With r²SCAN, we obtain for cerium-doped wurtzite Zn<sub>0.67</sub>Mg<sub>0.33</sub>O (4.17% of the cation sites) with 4.17% compensating cation vacancies (zero stress, one Zn<sub>28</sub>Mg<sub>16</sub>Ce<sub>2</sub>O<sub>48</sub> SQS supercell, best unconstrained minimum-energy path found for switching 48 f.u.) (remark: not checked against measurements) a polarization switching barrier of 31.3 meV per formula unit.
Calculations on the fluorine-hydrogen pair (F<sub>O</sub>–H<sub>i</sub>) in corundum (Al<sub>2</sub>O<sub>3</sub>) (total magnetization (μB): 1 for q = +1, 0 for q = 0) with r²SCAN (remark: one charge is never the lowest (negative U); such energies were too low in their lab check) yield a vertical photoluminescence energy for electron capture at charge +1 of 1.29 eV, a vertical photoionization energy for electron emission from charge state 0 of 6.82 eV, a vertical emission energy for radiative capture of a hole by the defect in charge state 0 of 0.33 eV and a vertical hole photoionization energy of the defect in charge state +1 of 5.86 eV.
With r²SCAN, we obtain for an O atom (bonded to 3 Ga; 3.67 Å from the defect) at interstitial H (charge +1; as a hydroxyl; nearest metals In at 2.4 Å, In at 2.4 Å, In at 3.0 Å, Ga at 3.1 Å and Ga at 3.1 Å) in a-InGaO (In:Ga = 2:1) (remark: such values missed their lab check; a learned potential made the glass) a ¹⁷O quadrupolar coupling constant C_Q of 4.92 MHz and a η<sub>Q</sub> of 0.12.
With ωB97M-V/SMD//B3LYP-D4, we obtain for the third transition state in the aqueous cleavage of the Ge-O bond of Ge(OH)3-OSiH3 (a cluster model of SiGe's oxide) by H3PO4 (1 further explicit water, etchant at 1 mol/L, associative path; at this point: Ge-O breaks) a bond order (Wiberg) of the Ge–O linkage to the departing fragment of 0.09, a central Ge atomic charge (IAO) of 1.79 e and a net atomic charge of the leaving O from IAO population analysis of -0.87 e.